Simulation summary

crystal & system & method & total net spin on aluminum atoms [electrons] & total net spin on nitrogen atoms [electrons] & total net spin on scandium atoms [electrons] & total net spin on yttrium atoms [electrons] \\
\hline
w-aluminum nitride & Y$_\text{Al}$-Sc$_\text{Al}$ associate, charge state -1, total spin 1/2, approximate point group C1 & DD-PBE0 on HSE06 geometries & 0.20 & 0.24 & 0.34 & 0.21 \\